Simulation summary

r²SCAN gives a vacant O site complexed with Y on the Hf site in baddeleyite-type HfO2 (charge -1, on the O site with 3 Hf at 2.04 to 2.14 Å) (remark: the vacancy's electrons may be shared out unevenly) a Q_O (Bader, single atom at r = 2.9 Å from the defect centre) of -1.32 e, a Q_O (Bader, single atom at r = 3.1 Å from the defect centre) of -1.31 e, a mean Bader charge on 3 O atoms at 3.2 Å from the defect centre of -1.34 e, a Q_O (Bader, single atom at r = 3.3 Å from the defect centre) of -1.36 e, a Q_O (Bader, single atom at r = 3.4 Å from the defect centre) of -1.37 e and a Q_Hf (Bader, single atom at r = 3.8 Å from the defect centre) of 2.64 e.
rev-vdW-DF2 on r2SCAN+rVV10 geometries gives one Se atom on suspended h-BN monolayer with a four-atom hole around a removed N and its three neighbours, 6 rim dangling bonds each capped by one H (remark: r2SCAN+rVV10 missed the one such barrier measured; the atom probably desorbs more easily than it passes; partly strain, at r2SCAN+rVV10's lattice constant) an activation energy for crossing the sheet from the site where it lands of 1.50 eV.
r2SCAN on r2SCAN+rVV10 geometries gives an F atom (bonded to C; one of 2 alike) of intact adsorbed CHF3 on bare cubic TaN(100), distorted (coverage 0.65 per nm²) (remark: the thin slab distorts; the surface is metastable, as it has a lower form; the hole is probably overscreened in this small cell) a net Bader charge of the core-ionized fluorine atom, core-hole charge included of -0.04 e and a number of electrons gained by the adsorbate on core-hole formation from Bader analysis, which overestimates the charge transfer of 0.50.
PBEsol ΔSCF on HSE06 geometries predicts that an O atom (bonded to 2 Al at 1.76 to 1.78 Å with an angle of 127°; 4.8 Å from the defect's centre; 1.0 Å into the amorphous Al2O3 from the interface) at an O vacancy (charge 0; 1.0 Å into the amorphous Al2O3 from the interface) in a stack of non-crystalline Al2O3 on the (-201) plane of beta-phase Ga2O3 (remark: atoms' shifts narrowly missed their lab check; one small model of the interface; the glass has partly ordered) has an O 1s core-level shift relative to the same atom in the defect-free structure of 0.04 eV, a ΔEB^initial(O 1s) vs. the same atom without the defect of 0.03 eV and a final-state relaxation contribution to the O 1s BE shift vs. the same atom with no defect of 0.01 eV.
transition-state theory with Eckart tunneling on PBE0-D3(BJ)//ωB97X-D3(BJ) predicts that the gas-phase protolysis Mo((CH3)3CN)2Cl2 + HI → Mo((CH3)3CN)2ClI + HCl (remark: the same calculation in ωB97M-V missed its lab check on rates) has a log10 k at 100 °C (high-pressure limit, k in cm³ molecule⁻¹ s⁻¹) of -16.5, a log10 k at 200 °C (high-pressure limit, k in cm³ molecule⁻¹ s⁻¹) of -15.9, a log10 k at 300 °C (high-pressure limit, k in cm³ molecule⁻¹ s⁻¹) of -15.4 and a log10 k at 400 °C (high-pressure limit, k in cm³ molecule⁻¹ s⁻¹) of -15.1.
HSE06 gives Cd on Ga's site next to O on P's site in zinc-blende GaP [F-43m] (charge -1, spin 1/2, about C3v symmetry, nucleus: Ga with 4 P at 2.36 to 2.37 Å, 3.99 Å from the atom with the most spin, mean of 3 alike) (remark: this charge is never the stable one; probably depends on the cell's size; rough, as it's sensitive to the k-mesh; the isotropic part lacks core polarization) a ⁶⁹Ga isotropic hyperfine coupling of 33.5 MHz and a b(⁶⁹Ga) (axial hf term, A∥ = a + 2b) of 1.47 MHz.
harmonic transition-state theory on RPBE//rev-vdW-DF2 predicts that the reaction WF6* → WF5* + F* on Si-terminated tetragonal WSi2(112) precovered with 6.4 Cl per nm² (1.24 nm² cell) (remark: the surface itself rearranges; the layer has a lower arrangement that the search missed; may include a further rebuilding of the surface; may be too fast, as any rise to the separated fragments isn't counted; the reactant is unbound in this method, so this means little) has a log10 k_fwd (s⁻¹) at 200 °C of 5.5, a log10 k_fwd (s⁻¹) at 300 °C of 6.7 and a log10 k_fwd (s⁻¹) at 400 °C of 7.5.
r²SCAN predicts that a Zn atom (bonded to 4 O; 3.96 Å from the defect) at an O vacancy (charge 0; the missing O was bonded to 1 Ga and 3 Zn; nearest metals Zn at 1.4 Å, Ga at 1.7 Å, Zn at 2.5 Å, Zn at 2.7 Å and Zn at 2.8 Å) in a-Ga-Zn-O (cation ratio Ga:Zn = 1:2) (remark: such values missed their lab check; a learned potential made the glass) has a QCC C_Q for Zn-67 of 21.6 MHz and an asymmetry parameter of the nuclear quadrupole interaction of 0.68.
r2SCAN with HSE06 band edges gives a P interstitial defect in 4H-SiC (in the growth that favours it most, with chemical potentials relative to the elements of 0 eV for P) (remark: a lower state may be missing; an unsure finite-size correction; not checked against measurements) a charge-state +4 formation energy (EF at the VB maximum) of 5.06 eV.
r²SCAN gives the 4H polytype of SiC (P6₃mc) with cadmium substituted for 2.78% of its carbon atoms (1.3×10²¹ dopants per cm³) (periodic array of neutral dopants, site beside 4 Si (hexagonal), at the undoped r2SCAN lattice, site symmetry 3m, no spin-orbit coupling) (remark: not checked against measurements; another form is close in energy, and other methods may prefer it) an unfolded valence-band group velocity relative to the undoped host at the one-hole-per-dopant Fermi level of 0.91, a spectral weight retained by the unfolded valence band at the level one hole per dopant would reach of 77 %, a Cd orbital weight in the valence band at EF for one hole per dopant of 0.3 % and a share of the band on the replaced atom before doping, valence band, at the level that one hole per dopant would reach of 2.1 %.
LAK on r2SCAN geometries gives the 4H polytype of SiC (P6₃mc) with magnesium substituted for 6.25% of its silicon atoms (3.0×10²¹ dopants per cm³) (periodic array of neutral dopants, site beside 4 C (quasi-cubic), at the undoped r2SCAN lattice, site symmetry 3m, no spin-orbit coupling) (remark: not checked against measurements; another form is close in energy, and other methods may prefer it) a dopant-induced CB edge shift (host-core reference) of 0.111 eV, a Bloch character retained by the conduction band edge of 97 %, a fraction of the conduction band edge state on magnesium of 1.0 % and an exchange splitting of the conduction band minimum (minority minus majority spin) of 0.003 eV.
r2SCAN+rVV10 predicts that the etch step (*Ge)2(*SiH)Ge• + SF4(g) → (*Ge)2(*SiH)GeF + SF3(g) (the dangling bond taking F from SF4) on (2×1)-reconstructed Si0.5Ge0.5(100) surface with each dimer atom terminated by one hydrogen atom (1.22 nm² cell) (remark: a structure isn't fully relaxed; its k-points omit Γ, so the gap may be too wide; one random arrangement of the alloy) has a highest occupied eigenvalue of the reacted slab, referenced to the vacuum level, with no gas-phase products present of -5.38 eV and a position of the slab's lowest empty electronic level after the step and loss of any gaseous product (vacuum level set to zero) of -3.73 eV.